## Pt2Si3C3Sn2 (P3m1), +1.2% biaxial strain in the (11-20) plane
rVV10 results
density of states within about 0.2 eV of the Fermi energy: 0.300 states/eV per atom
strain energy: 3.526 meV/atom
mean in-plane stress (negative in compression): 2.975 GPa

## CuAuLi<sub>4</sub>Sb<sub>2</sub> (R3m, no. 160), +2% biaxial strain in the (0001) plane
PBE0 results
computed direct gap E<sub>g</sub>,dir: 1.037 eV